First-principles data

| crystal | space group | case | method | remark | result |
|---|---|---|---|---|---|
| bixbyite In₂O₃ | Ia-3 | C(O)-Ge(In), minimum-energy configuration at every charge state | HSE06 | an unsure charge correction; not checked against measurements | relaxation volume (charge +3, Fermi level at the valence band top) 10.4 Å³; relaxation volume (charge +3, Fermi level at the conduction band bottom) 28.3 Å³ |
| ordered In₀.₂₅Al₀.₇₅P | P-43m | W(In), ordered alloy | r2SCAN with HSE06 band edges | a further charge may be stable; a charge may not be stable | highest stable charge 2 e |
| an O vacancy near the interface of amorphous HfO2 on monolayer WS2 | - | 3.2 Å into the amorphous HfO2 from interface 1, total charge 0, reaction: among the atoms of the O vacancy + H2, a step that breaks Hf-H and forms Hf-H | RPBE | one path at one site in one model; the start was held apart, and is no minimum; not checked against measurements | reaction energy (final less initial state) -1.23 eV |
| initially bare Si₀.₅Ge₀.₅(100)-p(2×2) with buckled dimers after adsorption of 3.3 O per nm² | - | removal of one surface atom as Si(g), 1.23 nm² surface cell | HSE06//r2SCAN+rVV10 | not checked against measurements; a rebuilt layer, which a real surface needn't reach; an upper bound; one random arrangement of the alloy | removal energy (at the easiest site found, with any ligands taken from the surface) 6.71 eV |
| P21/c Hf₀.₂₅Zr₀.₇₅O₂ with 6.25% of the cations replaced by Sr, charge-balanced by O vacancies at 3.12% site concentration | - | no applied stress, one SQS realization with cell contents Zr₂₃Hf₇Sr₂O₆₂ | HSE06 | not checked against measurements | calculated band gap (counting any defect levels) 5.27 eV |
| wurtzite (B4) ZnO with a bare (10-10) surface | - | Ga atom (in C2H6Ga; bonded to 2 C, and to 2 O of the surface) of the adsorbed product of the step GaMe3 → GaMe2* + Me*, surface coverage 0.75 nm⁻² | HSE06 ΔSCF on r2SCAN+rVV10 geometries | its lab check passed, but had no case like this; its calibration, in a metal, may not carry over; the product may have lower forms | core-level Ga 2p3/2 binding energy (from the vacuum level of the adsorbate-free surface, calibrated to one measured line) 1122.33 eV |
| alpha-Al₂O₃ | R-3c | Hf(Al)-Oᵢ, charge +2, spin 1/2, about C1 symmetry, nucleus: O with 3 Al at 1.86 to 2.01 Å and 1 Hf at 1.99 Å, 2.37 Å from the atom with the most spin | HSE06 | - | isotropic ¹⁷O hyperfine coupling a -3.32 MHz; axial ¹⁷O hyperfine coupling b (A∥ = a + 2b) -5.31 MHz; quadrupole coupling eQVzz/h of ¹⁷O 2.40 MHz; field-gradient asymmetry η 0.88; net spin on the atom (in its Voronoi cell) 0.026 electrons; net s spin on the atom (in its PAW sphere) 0.001 electrons |
| gas-phase reaction Mo(cyclo[CH2CHCHCHCHCHCH])(CO)2 + Si(OH)2(OSiH3)2 → MoH(cyclo[CH2CHCHCHCHCHCH])(OSi(OH)(OSiH3)2)(CO)2 | - | second reactant: a molecular model of a geminal silanol; surface modeled: silica | ωB97M-V//ωB97X-D3(BJ) | not checked against measurements | activation enthalpy at 298 K (from separated reactants, singlet path) -11.9 kJ/mol |
| amorphous Zr2Al2O7 | - | reaction Al-O + HCl → Al-Cl + H-O of one molecule with one Al-O bond, at one 1.74 Å bond picked for a low transition state, with the attacked Al bonded to 4 O, and the leaving O to 2 Al and 1 Zr at angles of 115° and 129° to the bond | r2SCAN+rVV10 | a learned potential made the glass | calculated gap of the cell at Γ (before the molecule comes) 3.92 eV |
| Ti substituting for Al at the coincidence interface of Al3Sc(111) with Ti-terminated TiN(111) | - | Γ = 1/0.87 atoms/nm², 1:4 interface supercell, twisted by 0°, TiN lattice strained -3.4% and -3.4% | RPBE | not checked against measurements; an idealized interface, with no sites tried inside the TiN | segregation energy from a substitutional site in bulk Al3Sc (negative if bound) (most stable site) 0.00 eV |
| α-cristobalite SiO₂(101) surface with 4.9 single silanol groups per nm² | - | band of the C-H stretch of CH bonded to two C and Hf (5 modes per cell) at the reacting site before the step O-Hf(C5H5)(NMe2)(OH)* + H2O → O-Hf(C5H5)(OH)2* + HNMe2 (earlier: HfCp(NMe2)3 binds at O-H and loses NMe2 as HNMe2, then H2O replaces the grafted group's NMe2 with OH, releasing HNMe2), cell area 1.6 nm² | PBEsol | not checked against measurements; rough, from few k-points | infrared intensity (per cell, summed over both in-plane directions) 8.8 km/mol |
| diamond (C) | - | Si(C)-V(C), total magnetization (μB): 1 for q = +1, 2 for q = 0 | DD-r2SCAN | the carrier changes its orbital on the way; from an extrapolated curve; such barriers missed their lab check, and real ones can be far lower | classical capture barrier from the configuration-coordinate curves (hole capture at charge 0) 0.02 eV |
| CH₃CH₂CH₃* → CH₃CH₂CH₂* + H* step on ZrSi₂(021) with Si termination and axes c < a < b | - | - | rev-vdW-DF2 | this method missed its lab check; the barrier may be too low, as DFT didn't follow the whole path | activation barrier from the adsorbed reactant 1.29 eV; energy of the transition state relative to the gas-phase reactant 0.99 eV |
| wurtzite Al₀.₆₇Sc₀.₃₃N(0001) thin-film capacitor with its top and bottom W(110) electrodes shorted together | - | 8 cation planes thick, ordered alloy with zigzag chains of the rarer cation, bcc W strained to fit the film, abrupt single-domain model, with 1 N added for each outermost cation at its top interface, polarized toward the top interface | RPBE on r2SCAN+rVV10 geometries | not checked against measurements | shift of the top interface's electron barrier from the stoichiometric interface's 0.38 eV |
| reaction Rh(Cp)* + H* → Rh* + CpH* on Rh(211) | - | - | harmonic transition-state theory on r2SCAN+rVV10//rev-vdW-DF2 | the same calculation in rev-vdW-DF2 missed its lab check on barriers; an adsorbate's ring lies on the surface, and has nearly left its metal; only an estimate, as no saddle converged; the slab's lower magnetic state isn't used | log10 of the forward rate constant in s⁻¹ (200 °C, per site at unit coverages) 2.8; log10 of the forward rate constant in s⁻¹ (300 °C, per site at unit coverages) 4.5; log10 of the forward rate constant in s⁻¹ (400 °C, per site at unit coverages) 5.8 |
| Cu(CH3N(CH3)CH2C(CH3)O)(dmap) adsorbed on Al/Cu-terminated η2-CuAl(001) (axes b < c < a) | - | dmap: 1-dimethylamino-2-propoxide | optB88-vdW//rev-vdW-DF2 | the same calculation in rev-vdW-DF2 missed its lab check | formation energy (against Cu(s), CH4(g), H2O(g), NH3(g) and H2(g)) 5.90 eV |
| a-InZnO (In:Zn = 1:5) | - | In atom (bonded to 6 O at 2.09 to 2.31 Å), pristine structure from quench run 5 | r2SCAN with semicore states | such values missed their lab check, which had only other elements; a learned potential made the glass | quadrupole coupling C_Q of ¹¹⁵In 208 MHz |
| zinc-blende AlAs | F-43m | Te(As)-V(Al), minimum-energy configuration at every charge state | DD-r2SCAN | not checked against measurements | lowest principal value of the elastic dipole (positive if it expands the crystal) (charge -2, Fermi level at the valence band top) -1.8 eV; middle principal value of the elastic dipole (positive if it expands the crystal) (charge -2, Fermi level at the valence band top) 0.3 eV; highest principal value of the elastic dipole (positive if it expands the crystal) (charge -2, Fermi level at the valence band top) 0.3 eV |
| isolated slab with 6 metal-atom layers built from bulk ferroelectric Pca21 ZrO₂ in the (001) orientation | - | polar along c, 1 N_O (positive face) and 1 F_O (negative face) per 27 Å² surface cell | r2SCAN on r2SCAN+rVV10 geometries | not checked against measurements; rough, as the bare film leaves this phase | energy change from the bare film (per pair of charges put on the faces, taking up HF and NH3 and giving off H2O, negative if favorable) 2.513 eV |
| fluorinated rutile SnO2(110), with 9.3 F per nm² | - | top Sn atom (originally bonded to 5 O and 1 F) carrying 2 tfac (the surface has 2 F fewer; tfac = trifluoroacetylacetonate), 1.29 nm² cell | r2SCAN+rVV10 | a state may be metastable; sensitive to the slab's thickness | Bader charge of the Sn atom 2.61 e; total Bader charge of the ligands -1.23 e; outward displacement of the Sn atom 1.14 Å; length of the Sn atom's shortest bond to the surface 2.02 Å; number of the Sn atom's remaining bonds to the surface 3 |
| Ru | P6₃/mmc | randomly distributed Ta_Ru substitutional defects, defect-to-lattice-site ratio 3.1:100 | PBEsol | - | root-mean-square displacement of the atoms from their lattice sites 0.03 Å; largest principal strain against the perfect crystal at equal volume (in any cell, uncertain by up to 2 points) 0.1 % |
| a-InZnO (In:Zn = 1:3) | - | O atom (neighbours Zn at 1.91 Å (which has 4 O), Zn at 1.93 Å (4 O), Zn at 1.93 Å (4 O), Zn at 2.46 Å (5 O); 3.02 Å from the defect) at interstitial H (charge -1; as H on metal; nearest metals Zn at 1.6 Å, Zn at 1.7 Å, Zn at 2.8 Å, Zn at 3.1 Å and Zn at 3.2 Å) | LAK ΔSCF on r2SCAN geometries | not checked against measurements; a learned potential made the glass; usually not the lowest form at this charge; includes a lasting rearrangement of the glass; without the cell's charged background, about 0.2 eV higher per unit of positive charge | core-level O 1s binding-energy shift (relative to its element's mean in the defect-free film) -0.29 eV |
| β-Si₃N₄ | - | Si(N)-Hᵢ, N site surrounded by 3 Si atoms averaging 1.74 Å away, m_tot(q = +1) = 1 μB, m_tot(q = 0) = 0 μB | r2SCAN | one charge is never the lowest (negative U); such values missed their lab check | emission width at 0 K (electron capture at charge +1) 0.59 eV |
| W at the [001] Σ17 (410) symmetric tilt GB in fcc Cu | - | Cu-site substitution, solute areal density 3.79 nm⁻² | r2SCAN | - | shortest W-Cu distance 2.62 Å; Bader charge of the W solute 0.70 e; expansion normal to the boundary, relative to the clean one -0.01 Å |